DFT results

GeIrS4 in C2/m, No. 12
functional: r2SCAN+rVV10
energy of exfoliation: 23.4 meV Å⁻²
exfoliation energy: 82 meV per atom
E_exf (lower-energy stacking): 29.9 meV Å⁻²
Fermi-level DOS of the isolated layer: 0.59 per eV per atom
single-layer work function Φ: 6.46 eV

magnesium dihydroxide in P-3m1, No. 164
functional: r2SCAN+rVV10
energy of exfoliation: 35.2 meV Å⁻²
exfoliation energy: 60 meV per atom
IE (monolayer): 4.80 eV
monolayer electron affinity χ: 0.74 eV
layer height h from lowest to highest nucleus: 3.97 Å

ordered Sr1.5Ca0.5N in C2/m, No. 12
functional: r2SCAN+rVV10
energy of exfoliation: 62.9 meV Å⁻²
exfoliation energy: 256 meV per atom
E_exf (lower-energy stacking): 63.2 meV Å⁻²
Fermi-level DOS of the isolated layer: 0.47 per eV per atom
single-layer work function Φ: 3.56 eV

ZrSe2Br2 in C2/m, No. 12
functional: r2SCAN+rVV10
energy of exfoliation: 14.7 meV Å⁻²
exfoliation energy: 62 meV per atom
IE (monolayer): 6.14 eV
monolayer electron affinity χ: 4.39 eV

CdS2O3·2H2O in P2_1/c, No. 14
functional: r2SCAN+rVV10
energy of exfoliation: 30.0 meV Å⁻²
exfoliation energy: 50 meV per atom
rigid-layer exfoliation energy: 53.1 meV Å⁻²
IE (monolayer): 6.04 eV

nickel manganese telluride NiMnTe4 in P2/m, No. 10
functional: r2SCAN+rVV10
energy of exfoliation: 28.3 meV Å⁻²
exfoliation energy: 124 meV per atom
Fermi-level DOS of the isolated layer: 0.54 per eV per atom
single-layer work function Φ: 4.79 eV
single-layer total magnetization: 2.82 μB per formula unit

BiIrS2 in P3m1
functional: r2SCAN+rVV10
energy of exfoliation: 60.2 meV Å⁻²
exfoliation energy: 163 meV per atom
E_exf (lower-energy stacking): 65.5 meV Å⁻²
Fermi-level DOS of the isolated layer: 0.18 per eV per atom
work function difference ΔΦ between the two faces of the monolayer: 2.97 eV

NiS2O6F2 in P-3, No. 147
functional: r2SCAN+U+rVV10
energy of exfoliation: 12.6 meV Å⁻²
exfoliation energy: 24 meV per atom
IE (monolayer): 8.09 eV
monolayer electron affinity χ: 3.50 eV